Calculated properties

Ca<sub>2</sub>Pt<sub>5</sub>AuAl<sub>4</sub> (Cmmm)
functional: HSE12
remark: doubtful
density of states within about 0.4 eV of the Fermi level: 0.227 states/eV per atom

MoAl<sub>5</sub> (R-3c)
functional: HISS
density of states within about 0.4 eV of the Fermi level: 0.223 states/eV per atom

CaMgTi<sub>4</sub>O<sub>8</sub> (Amm2)
functional: TPSS
density of states within about 0.4 eV of the Fermi level: 0.427 states/eV per atom

NbAg<sub>3</sub>Au (Cm)
functional: optB88-vdW
density of states within about 0.4 eV of the Fermi level: 0.801 states/eV per atom

NbW4RuC6 (P-6m2)
functional: rMS-RPBEl
density of states within about 0.4 eV of the Fermi level: 0.316 states/eV per atom

WHf<sub>3</sub>Se<sub>8</sub> (P-6m2)
functional: rVV10
density of states within about 0.4 eV of the Fermi level: 0.257 states/eV per atom
shear modulus (Hill average): 18.18 GPa
Young's modulus (Hill average): 47.42 GPa
elastic constant C11: 123.8 GPa
elastic constant C12: 46.48 GPa
elastic constant C13: 11.01 GPa

body-centered cubic V
functional: HISS
density of states within about 0.4 eV of the Fermi level: 1.241 states/eV per atom

BaRhSiGe<sub>2</sub> (Fmm2)
functional: PBEsol
density of states within about 0.4 eV of the Fermi level: 0.420 states/eV per atom
highest zone-centre vibration of the computed cell: 289.4 cm⁻¹
energy of mixing from BaRhGe3 and BaRhSi3 in the I4mm structure: 15.57 meV/atom